Simulation summary

When zirconium-site manganese in zirconium carbide [Fm$\bar{3}$m, cubic] is calculated with DFT-r2SCAN, the Bader charge of Mn is 1.26 e, the magnetic moment of Mn is 3.04 μB, the relaxation volume is -6.4 Å³ and the shortest Mn-C distance is 2.30 Å.

We ran DFT-r2SCAN on Mn on C's site in MoC [P-6m2] and found that its Bader charge of Mn is -0.12 e, its magnetic moment of Mn is 0 μB, its relaxation volume is 9.2 Å³, its shortest Mn-C distance is 2.10 Å and its shortest Mn-Mo distance is 2.22 Å.

When an interstitial Mn in organosilicate glass (SiCOH) with a methyl-to-Si ratio of 1 (+1 charge state, average over supercells) is calculated with DFT-r2SCAN (remark: the glass is a bond-switching model), the Bader charge of Mn (at the transition state of migration) is 0.93 e, the net spin moment (at the transition state of migration) is 6 μB, the distance from Mn to its nearest atom (at the transition state of migration) is 2.35 Å and the strain energy of the glass (at the transition state of migration) is 0.58 eV.

When manganese diffusion by exchange with a vacancy in divanadium nitride [P$\bar{3}$1m, trigonal] (replacing vanadium, with a vanadium-site vacancy as its partner) is calculated with DFT-r2SCAN, the Bader charge of Mn (in the lowest state) is 0.60 e, the magnetic moment of Mn (in the lowest state) is 2.77 μB, the relaxation volume (in the lowest state) is -2.8 Å³ and the shortest Mn-N distance (in the lowest state) is 1.94 Å.